{"compound": "titanium disilicide", "space_group": "Fddd, No. 70", "system": "point defect Ni_Si", "method": "r2SCAN meta-GGA", "remark": "not checked against measurements", "solution energy (against bulk Ni and bulk Si) [eV]": 1.18}
{"compound": "the gas-phase dissociative electron attachment e⁻ + PH2Cl → PH2⁻ + Cl", "method": "r²SCAN-D4//ωB97X-D3(BJ)", "remark": "not checked against measurements", "thermochemical threshold energy at 0 K [eV]": 2.12}
{"compound": "thermal ALD of RuSi on Ru/Si-terminated CsCl-type RuSi(110) from RuCp2, then SiHCl3, then H2", "system": "doses: 10 Pa for 2 s then 100 Pa for 10 s then 100 Pa for 10 s, with 5 s purges", "method": "a mean-field microkinetic model on optB88-vdW//rev-vdW-DF2 (worse than guessing on published processes)", "remark": "this model missed its lab check; growth from the precursor alone may be false; the model has no sink for the precursor's carbon, so any that stays limits growth; some by-products' volatility is assumed; no growth of RuSi; that may be false, as this functional puts deposition too far uphill", "net Ru growth per cycle (100 °C) [atoms/nm²]": 0.00, "net Si growth per cycle (100 °C) [atoms/nm²]": 0.00}
{"compound": "the aqueous conversion of [Co(C2H3O2)2(H2O)4] (octahedral, quartet, ligand bound by 2 carboxyl O) to [Co(C2H3O2)2(H2O)2] (octahedral, quartet, ligand bound by 4 carboxyl O)", "system": "balanced by liquid water; ligand, in any protonation state: acetate", "method": "ωB97M-V/SMD//B3LYP-D4 with no outer waters", "remark": "not checked against measurements", "standard Gibbs energy change at 25 °C [kJ/mol]": -8.0}
{"compound": "wurtzite gallium mononitride", "space_group": "P63mc, No. 186", "system": "point defect Cu_Ga, charge 0, spin 1, about Cs symmetry, nucleus: N with 3 Ga at 1.95 to 1.96 Å and 1 Cu at 1.99 Å, 1.99 Å from the atom with the most spin, mean of 2 alike", "method": "HSE06 hybrid DFT", "principal ¹⁴N hyperfine value (smallest in size) [MHz]": 8.44, "principal ¹⁴N hyperfine value (middle in size) [MHz]": 9.99, "principal ¹⁴N hyperfine value (largest in size) [MHz]": 32.4, "core-polarization part of the isotropic ¹⁴N hyperfine coupling [MHz]": -8.27}
{"compound": "sinoite (disilicon dinitride oxide)", "system": "point defect Va_N, charge +2, spin 1/2, about C1 symmetry, nucleus: Si with 1 O at 1.59 Å and 2 N at 1.69 to 1.70 Å, with the most spin", "method": "HSE06 hybrid DFT", "remark": "this charge is never the stable one; the isotropic part lacks core polarization", "isotropic ²⁹Si hyperfine coupling a [MHz]": -241, "axial ²⁹Si hyperfine coupling b (A∥ = a + 2b) [MHz]": -28.7}
{"compound": "near-interfacial nitrogen vacancy in the Si3N4/Si(111) system", "system": "4.2 Å from interface 2 in a-Si3N4, coordinated by 3 Si", "method": "HSE06 hybrid DFT", "remark": "one site in one model; one charge is only metastable; includes a wider rearrangement of the stack; not converged with the cell's size; this method missed its lab check", "transition level above valence band of Si (0/-1) [eV]": 1.66, "transition level below conduction band of Si (0/-1) [eV]": -0.54, "transition level above valence band of amorphous Si3N4 (0/-1) [eV]": 3.00, "transition level below conduction band of amorphous Si3N4 (0/-1) [eV]": 1.44}
{"compound": "polar orthorhombic (Pca21) HfO2 with Sn on 3.12% of the cation sites", "system": "fully relaxed Hf31SnO64 supercell, one special quasi-random structure", "method": "r²SCAN+rVV10", "mean Bader charge of Sn [e]": 2.60, "mean Bader charge of Hf [e]": 2.73, "mean Bader charge of O [e]": -1.36}
{"compound": "Cl occupying the oxygen site in amorphous 1:1:4 In-Ga-Zn oxide", "system": "charge +1, as a chloride ion, with Cl bonded to Zn at 2.33 Å, Ga at 2.35 Å, Ga at 2.36 Å", "method": "r2SCAN meta-GGA", "remark": "a learned potential made the glass", "highest harmonic wavenumber of the defect's atoms, with the host held [cm-1]": 286, "Bader charge of that Cl [e]": -0.65}
{"compound": "α-TeO2", "space_group": "P41212", "system": "Sb on Te's site", "method": "DD-RSH-CAM", "remark": "the host's gap may be too wide; this method missed its lab check", "transition level above valence band (+1/-1) [eV]": 1.52, "transition level below conduction band (+1/-1) [eV]": 3.41}
{"compound": "Ga2O3 with an amorphous structure", "system": "O atom (bonded to 3 Ga; 2.69 Å from the defect) at an O vacancy holding one H (charge -1; as H on metal; the missing O was bonded to 3 Ga; nearest metals Ga at 1.3 Å, Ga at 1.8 Å, Ga at 2.5 Å, Ga at 3.0 Å and Ga at 3.1 Å)", "method": "r2SCAN meta-GGA", "remark": "not checked against measurements; a learned potential made the glass; metals trap two of the electrons, and in HSE06 such forms are almost never as stable as charge +1; without the cell's charged background, about 0.2 eV higher per unit of positive charge; with the core hole its sign may differ", "initial-state O 1s binding-energy shift (relative to its element's mean in the defect-free film) [eV]": 0.60, "initial-state O 1s binding-energy shift (relative to the same atom without the defect) [eV]": 0.34}
{"compound": "B3 aluminium antimonide", "system": "point defect H_Sb", "method": "HSE06 hybrid DFT", "remark": "a further charge may be stable", "highest stable charge [e]": 2, "lowest stable charge [e]": -2}
{"compound": "gas-phase dissociation TiCl(OMe)3⁺ → TiCl(OMe)2 + OCH3⁺ (rearranged)", "method": "ωB97M-V//ωB97X-D3(BJ)", "remark": "not checked against measurements", "dissociation energy at 0 K [eV]": 1.60}
{"compound": "wz-GaN with a cation-site B concentration of 8.33%", "system": "(0001) film, biaxial strain ε = +3%, one quasi-random cation arrangement in a Ga44B4N48 cell", "method": "r2SCAN meta-GGA", "remark": "not checked against measurements", "electromechanical coupling kt² [%]": 2.9}
{"compound": "clean Mo(110) surface", "system": "MoCl5 adsorbed on a full inhibitor layer of butyl(dimethylamino)dimethylsilane (bound by SiMe2(nBu)(NMe2) → SiC8H20N* + ½ H2; 2.0 per nm²), less one molecule per cell,, cell footprint 1.54 nm², gas pressure set to 10 Pa", "method": "transition-state theory on rev-vdW-DF2//r²SCAN+rVV10", "remark": "not checked against measurements; with estimated vibrations", "log10 of the equilibrium fractional coverage by the intact molecule, ignoring reactions (400 °C)": 0.0}
{"compound": "titanium", "space_group": "P63/mmc, No. 194", "system": "Ta solute atom at an Ti lattice site near the I2 SF on (0001)", "method": "r2SCAN meta-GGA", "remark": "this method missed its lab check", "change in the fault energy per 1% of sites (estimated for a dilute random solution) [mJ/m²]": -12.1}
{"compound": "low-density a-InGaZnO4 model with ρ = 5.24 g·cm⁻³", "system": "Zn atom (neighbours O at 1.85, 1.90 and 2.06 Å; nearest metal Ga at 2.97 Å; 6.06 Å from the defect) at an O vacancy (charge +1; the missing O was bonded to 2 In and 1 Ga; nearest metals In at 2.4 Å, In at 2.5 Å, Ga at 3.1 Å, Ga at 3.1 Å and In at 3.5 Å)", "method": "HSE06 on r²SCAN geometries", "remark": "not checked against measurements; a learned potential made the glass; the isotropic part lacks core polarization; this form is never the stable one in HSE06", "isotropic ⁶⁷Zn hyperfine coupling [MHz]": 83.2, "principal ⁶⁷Zn hyperfine value (smallest in size) [MHz]": 74.6, "principal ⁶⁷Zn hyperfine value (middle in size) [MHz]": 79.0, "principal ⁶⁷Zn hyperfine value (largest in size) [MHz]": 95.8}
{"compound": "gaseous SnMeI2", "system": "name: diiodo(methyl)tin", "method": "ωB97M-V//ωB97X-D3(BJ)", "Sn 5p share of the orbital emptied by vertical ionization [%]": 35, "I 5p share of the orbital emptied by vertical ionization [%]": 32, "Sn 5s share of the orbital emptied by vertical ionization [%]": 18, "C 2p share of the orbital emptied by vertical ionization [%]": 9, "root-mean-square radius of the orbital emptied by vertical ionization [Å]": 2.3}
{"compound": "tin-alloyed rutile TiO2 containing 4 Sn in place of Ti per 8 formula units", "system": "single stress-free SQS cell, Cm", "method": "r²SCAN+rVV10", "remark": "not checked against measurements", "computed band gap [eV]": 2.3}
{"compound": "substitutional H on one Al site 1.1 Å below the Al-terminated Al3Ta(110) surface", "system": "H sits at the side of the vacancy, whose formation is included", "method": "rev-vdW-DF2", "remark": "this method missed its lab check on pure metals", "substitution energy (H taken from gaseous ½ H2, Al returned to solid Al) [eV]": 1.74, "segregation energy (from the like site 4.0 Å deep, negative if this site is favored) [eV]": -0.01}
{"compound": "gas-phase dissociative electron attachment e⁻ + HfEtCl3 → HfCl3 + C2H5⁻", "method": "B2GP-PLYP-D3(BJ)//ωB97X-D3(BJ)", "remark": "not checked against measurements", "thermochemical threshold energy at 0 K [eV]": 3.53}
{"compound": "clean Pt(111) surface", "system": "reaction HfCpCl3 → C5H4Cl3Hf* + H* (by C-H scission; HfCpCl3 = trichloro(cyclopentadienyl)hafnium), cell footprint 1.07 nm², gas pressure set to 10 Pa", "method": "transition-state theory on r²SCAN+rVV10", "remark": "this method missed its lab check on sticking probabilities; its electronic state is in doubt; with estimated vibrations", "log10 of the prefactor of the reaction from the adsorbed state in s⁻¹ (250 °C)": 12.7, "log10 of the rate constant of the reaction from the adsorbed state in s⁻¹ (250 °C)": 6.4}
{"compound": "aqueous HP2O7³⁻", "system": "singlet, protonated at phosphoryl O; ligand, in any protonation state: pyrophosphate", "method": "ωB97M-V/SMD//B3LYP-D4 with no outer waters", "intrinsic atomic orbital charge on the most negative donor atom [e]": -1.21, "intrinsic atomic orbital charge on the most positive H [e]": 0.421}
{"compound": "4H-SiC(0001) with each outermost Si atom capped by a single OH", "system": "reaction O-H* + Hf(NMe2)4 → O-Hf(NMe2)3* + HNMe2 (with further changes of bonds; Hf(NMe2)4 = tetrakis(dimethylamido)hafnium), 0.98 nm² supercell", "method": "r²SCAN+rVV10", "remark": "not checked against measurements; includes a surface proton's move; on the hexagonally stacked one of this polytype's two terraces; other bonds change too", "reaction energy (from the separated reactants to the adsorbed products) [eV]": -1.41, "reaction energy (from the separated reactants to the separated products) [eV]": -1.22, "desorption energy of the gaseous product [eV]": 0.19}
{"compound": "Al-doped InAs (F-43m, 6.25% of In sites substituted, 1.1×10²¹ cm⁻³)", "system": "non-SOC calculation, ordered array of charge-neutral dopants, undoped r2SCAN+rVV10 cell parameters", "method": "HSE06 on r²SCAN geometries", "remark": "this method missed its lab check", "computed change in the band gap on doping (between the host-like band edges) [eV]": 0.058}
{"compound": "D024 HfPd3", "space_group": "P63/mmc, No. 194", "system": "relaxed using the r2SCAN functional", "method": "LAK + Boltzmann transport with a constant mean free path", "remark": "the same calculation in r2SCAN missed its lab check", "apparent carrier density from the size of the mean Hall coefficient at 295 K [×10²² cm⁻³]": 1.64, "Hall mobility at 295 K per nm of mean free path [cm²/(V s)]": 1.08}
{"compound": "titanium palladium germanide (TiPdGe)", "space_group": "P-62m, No. 189", "system": "relaxed using the r2SCAN functional", "method": "r²SCAN+SOC", "mean Fermi velocity [×10⁵ m/s]": 2.35}
{"compound": "a-In-Ga-O (cation ratio In:Ga = 1:2)", "system": "Ga atom (bonded to 4 O; to 5 O without the defect; 3.85 Å from the defect) at an O vacancy holding two H (charge 0; as two H on metals; the missing O was bonded to 1 In and 2 Ga; nearest metals Ga at 1.9 Å, In at 2.4 Å, In at 3.1 Å, Ga at 3.3 Å and Ga at 3.4 Å)", "method": "LAK on r²SCAN geometries", "remark": "such values missed their lab check; a learned potential made the glass; includes a lasting rearrangement of the glass", "quadrupole coupling C_Q of ⁷¹Ga [MHz]": -23.4}
{"compound": "clean Cu(111) surface", "system": "Si atom (in ClH2Si; bonded to 2 H and Cl, and to 3 Cu of the surface) of the adsorbed product of the step SiH2Cl2 → SiH2Cl* + Cl*, surface coverage 1.14 nm⁻²", "method": "r²SCAN on r²SCAN+rVV10 geometries", "remark": "the product may have lower forms", "Bader charge of Si (ground state) [e]": 1.84, "Bader charge of Si (with the core hole, counting its charge) [e]": 0.92, "adsorbate's gain of Bader electrons with the core hole (which overstates the charge transfer)": 1.04}
{"compound": "non-crystalline Si3N4 with 4.3 surface NH2 and 4.3 surface NH per square nanometer", "system": "tetrakis(dimethylamido)hafnium adsorbed on a full inhibitor layer of butanal (bound by butanal → C4H8O*; 0.9 per nm²), 1.16 nm² supercell", "method": "transition-state theory on HSE06-D3(BJ)//r²SCAN+rVV10", "remark": "not checked against measurements; one patch of a glass that a learned potential made; the slab has a lower form; with estimated vibrations", "log10 of the rate constant of molecular desorption in s⁻¹ (150 °C)": 10.7}
{"compound": "chlorinated monoclinic HfO2(-111), with 9.2 Cl per nm²", "system": "reaction Hf(HCOO)2* + Cl* + HCOOH(g) → Hf(HCOO)3* + HCl(g) at a top Hf atom (originally bonded to 4 O and 3 Cl), 1.31 nm² cell", "method": "r²SCAN+rVV10", "remark": "not checked against measurements; includes the strain of a crowded layer; may include a rearrangement of the surface", "reaction energy of the ligand's uptake [eV]": -0.26}
{"compound": "Fe_W with an adjacent Se vacancy in freestanding single-layer 2H-WSe2", "method": "r²SCAN+rVV10+SOC", "remark": "such values missed their lab check", "transition level above valence band (+1/0) [eV]": -0.07, "transition level below conduction band (+1/0) [eV]": 1.49, "transition level relative to the vacuum level (+1/0) [eV]": -5.16, "transition level above valence band (0/-1) [eV]": 0.91, "transition level below conduction band (0/-1) [eV]": 0.51, "transition level relative to the vacuum level (0/-1) [eV]": -4.18}